Simulation summary

Compound, Symmetry, System, lab value, Theory, Remark, Result
P diffusion along a Σ9 symmetric tilt grain boundary in bcc Mo with (114) boundary plane and [1-10] tilt axis, -, -, -, RPBE, the same calculation in r2SCAN missed its lab check, "activation energy including any defect formation (along [1-10]) 1.40 eV; activation energy including any defect formation (along [22-1]) 3.11 eV; activation energy in the easiest direction minus the bulk's -2.22 eV; activation energy in the easiest direction minus the bulk's, plus the segregation energy -4.14 eV"
bare rutile SnO2(110), -, "reaction Hf(NMe2)4 → Hf(NMe2)3* + NMe2* (dissociative adsorption), 1.29 nm² cell", -, rev-vdW-DF2//r2SCAN+rVV10, "r2SCAN+rVV10 missed its lab check on barriers; a higher saddle may lie on the way; charge probably enters the slab's conduction band, so it's sensitive to the k-mesh and method; its electronic state is in doubt; sensitive to the slab's thickness; the saddle covers only a later part of the step", transition-state energy (relative to the separated reactants) -3.34 eV
gaseous iodoethane (EtI), -, "C atom (bonded to 3 H and C), isolated molecule", -, all-electron r2SCAN ΔSCF on r2SCAN+rVV10 geometries, -, core-level C 1s binding-energy shift (relative to C bonded to 4 H in gaseous CH4) 0.27 eV
breaking of the Si-N bond by OH⁻(aq) in SiN_x modeled as the cluster SiF3-NHSiH3, -, "2 further explicit waters, etchant at 1 mol/L, associative path", -, ωB97M-V/SMD//B3LYP-D4, this method missed its lab check, electronic energy of the reactant complex relative to the separated reactants -64.0 kJ/mol; electronic energy of the first transition state relative to the separated reactants (Si-O forms and H transfer) -33.2 kJ/mol; electronic energy of the first intermediate relative to the separated reactants (adduct) -159.4 kJ/mol; electronic energy of the second transition state relative to the separated reactants (H transfer) -82.7 kJ/mol; electronic energy of the second intermediate relative to the separated reactants (adduct) -89.7 kJ/mol; electronic energy of the third transition state relative to the separated reactants (Si-N breaks and H transfer) -89.4 kJ/mol
amorphous InGaZnO4 surface model (OH coverage = 6.9 nm⁻²), -, "band of the O-H stretch of OH bonded to Ga (one mode per cell) at the reacting site before the step O-H* + O-ZnEt* → (O)2Zn* + C2H6 (earlier: ZnEt2 binds at O-H and loses Et as C2H6), 1.2 nm² cell", -, r2SCAN+rVV10, "not checked against measurements; one small patch, and a learned potential made the glass", "infrared intensity (per cell, field normal to the surface) 6.7 km/mol"
HfZrO4, Pc, "C_O–Y_Hf center, polar orthorhombic phase, Hf and Zr in alternate (001) planes, charge 0, spin 1/2, on the O site with 2 Hf and 2 Zr at a mean 2.19 Å, about C1 symmetry, nucleus: Zr with 7 O at 1.99 to 2.28 Å, 4.54 Å from the atom with the most spin", -, HSE06, "this charge is never the stable one; the sign means little, as η is near 1", quadrupole coupling eQVzz/h of ⁹¹Zr -30.4 MHz; field-gradient asymmetry η 0.99
gas-phase reaction Al(CH3)Br2 → AlBr + CH3Br, -, -, -, transition-state theory on ωB97M(2)//PBE0-D3(BJ) with Lindemann falloff, the same calculation in ωB97M-V missed its lab check on main-group rates; the program warned about an electronic state, "log10 of the rate constant in s⁻¹ (300 °C, in 100 Pa of N2) -25.0"
Zn at an Ti site in a-TiB2, -, mean over sites, -, RPBE on r2SCAN geometries, not checked against measurements; a learned potential made the glass; sites were chosen for an easy hop of the host's atom, barrier to hop into a neighbouring Ti vacancy 0.61 eV
pristine Cu(100), -, "Si atom (bonded to 4 H, and to 2 Cu of the surface) of intact adsorbed SiH4, coverage 0.99 per nm²", -, PBEsol ΔSCF on r2SCAN+rVV10 geometries, "not checked against measurements; at best metastable, as a reacted form is lower", "core-level Si 2p3/2 binding-energy shift (relative to Si bonded to 4 H in gaseous SiH4, after adding the adsorbate-free surface's work function) -2.29 eV"
"cubic rocksalt (B1) ZnO with sodium and yttrium substituting 8.33% and 8.33% of the cations, respectively", -, "stress-free, one quasi-random Zn40Na4Y4O48 cell", -, r²SCAN, the same calculation in HSE06 missed its lab check, computed band gap (counting any defect levels) 1.93 eV
Co (30-31), P63/mmc, "unreconstructed, terrace ending in a close pair of planes, vicinal to (10-10), lowest-energy edge termination in PBEsol, whose least coordinated atom is Co with 8 neighbours", "Co (Fm-3m): mean surface energy 1.95 J/m² (solid-vapour, near melting point)", r2SCAN+rVV10 on rescaled PBEsol geometries, not checked against measurements, surface energy 2.81 J/m2
amorphous In-Ga-Zn oxide (In:Ga:Zn = 3:2:1), -, "O atom (neighbours Ga at 1.85 Å (which has 4 O), In at 2.21 Å (6 O), In at 2.21 Å (6 O), Ga at 2.22 Å (5 O)), defect-free, quenched sample 4, 1 eV broadening, energy scale calibrated to ZnO's measured peak", -, r2SCAN with half a core hole, such values missed their lab check; a learned potential made the glass, onset of the O K-edge absorption (where the cross-section reaches 0.25 Mb) 531.72 eV; centroid of the O K-edge absorption (over 528 to 548 eV) 538.92 eV; peak energy of the O K-edge absorption (1st of 3 peaks) 534.9 eV; peak energy of the O K-edge absorption (2nd of 3 peaks) 538.2 eV; peak energy of the O K-edge absorption (3rd of 3 peaks) 543.5 eV